An O atom (bonded to 1 Ga and 3 Zn; 1.71 Å from the defect) at an O vacancy holding two H (charge +2; as one H on metal and a hydroxyl; the missing O was bonded to 4 Zn; nearest metals Zn at 1.9 Å, Zn at 2.0 Å, Zn at 2.4 Å, Zn at 2.7 Å and Zn at 3.5 Å) in amorphous GaZnO_x (Ga/Zn = 1/5) was studied in r²SCAN (remark: not checked against measurements; a learned potential made the glass; without the cell's charged background, about 0.2 eV higher per unit of positive charge; with the core hole its sign may differ), where its initial-state contribution to the O 1s binding energy shift from the average over O atoms in the defect-free film equals -0.07 eV and its initial-state chemical shift of the O 1s XPS binding energy from the same atom's defect-free value equals 0.21 eV. An O atom (neighbours Ga at 1.90 Å (which has 4 O), Zn at 2.01 Å (4 O), In at 2.08 Å (5 O), Zn at 2.18 Å (5 O)) in amorphous mixed oxide of indium, gallium and zinc in the atomic proportions 5:1:6 (quenched structure 5, no defects) was studied in r²SCAN (remark: not checked against measurements; a learned potential made the glass), where its initial-state contribution to the O 1s binding energy shift from the average over O atoms in the defect-free film equals 0.49 eV. aq. HO₂⁻ oxidation of Ge(SiH₃)(OH)₂-SiH₃ (Ge-Si bond, cluster model for SiGe) (explicit solvation by 2 extra waters, 1 molar etchant, oxidation in more than one elementary step) was studied in ωB97M-V/SMD//B3LYP-D4 (remark: this method missed its lab check; the change with temperature is unreliable; ωB97M-V's barriers for Ge and SiGe are far above those from measured etch rates), where its overall free-energy barrier ΔG‡ (80 °C, largest climb from the reactants or any earlier minimum, even an off-pathway one) equals 58.1 kJ mol⁻¹ and its base-10 logarithm of the per-bond Eyring rate in s⁻¹ at 80 °C and an etchant concentration of 1 mol L⁻¹ equals 4.3. the gas-phase protolysis Si(CH3)3(N(CH3)2) + CH3SH → Si(CH3)2(N(CH3)2)(SCH3) + CH4 was studied in ωB97X-D3(BJ), where its length of the first reactant's silicon–carbon bond undergoing reaction equals 1.87 Å, its Si-C Mayer BO (reacting bond, reactant 1) equals 1.13, its Si partial charge in the first reactant (Hirshfeld scheme) equals 0.41 e, its H–S interatomic distance for the bond undergoing reaction in the second reactant equals 1.34 Å and its MBO of the reacting H–S bond in reactant 2 equals 0.98. Within HISS, N-on-O substitutional defect near the amorphous Al₂O₃/amorphous InGaZnO₄ heterointerface (2-coordinated site (all Al) in amorphous Al₂O₃, 2.6 Å away from interface 2) (remark: one site in one model; not converged with the cell's size; its depth differs with its charge; the same calculation in HSE06 missed its lab check) is found to have a U_eff (q = +2) of 0.86 eV and a U_eff (q = +1) of 0.47 eV. Within ωB97M-V//r²SCAN+rVV10, W(CO)₆ on fluorinated bixbyite Y₂O₃(111) (3.1 bridging F/nm²) (associative (non-dissociative) adsorption at 0.52 nm⁻²) (remark: not checked against measurements) is found to have an adsorbate binding energy E_b (more negative = stronger binding) of -1.19 eV. The band of the antisymmetric B-H stretch of BH2 bonded to Si (one mode per cell) at the reacting site after the step BH3(g) → BH2* + H* (at the two atoms of one dimer (bare Si and bare Si)) on clean Si0.5Ge0.5(001)-2×1 (2.5 nm² cell) was studied in r²SCAN+rVV10 (remark: the product may have lower forms), where its wave number (harmonic) equals 2651 cm⁻¹, its Morse-estimated fundamental ν_01 equals 2550 cm⁻¹ and its harmonic wavenumber after deuteration (H → D) equals 1983 cm⁻¹. Within r²SCAN+rVV10 on rev-vdW-DF2 geometries, an ordered monolayer of the alcohol C10H5F17O (R-OH → RO* + H*, R = 1H,1H,2H,2H-perfluorodecyl, H* on a surface anion) on uncoated hexagonal La₂O₃ (0001) (remark: this kind of calculation missed its lab check; at one density or more, includes a rearrangement of the surface) is found to have a grafting density giving the lowest per-molecule energy (of 2.49, 2.99 and 3.74) of 3.74 molecules/nm².